With GGA-PBEsol, we obtain for the (100) surface of SnGeTe2 in Fdd2 (15.1 Å film) a theoretical minimum vertical band gap of 0.165 eV. With HSE, we obtain for Sc4ZrTaCo6 in I4/mmm a magnetic moment of 0.3 μB/atom. Calculations on a neutral V-on-Cu antisite in VCuGa2 in P4/mmm (32-atom cell, from the pure elements) with AM05 yield a formation energy of 0.6 eV. Calculations on the (010) surface of Zn5S2SeTe2 in Cm (4.0 Å film) with HSE yield a theoretical energy gap of 3.6 eV.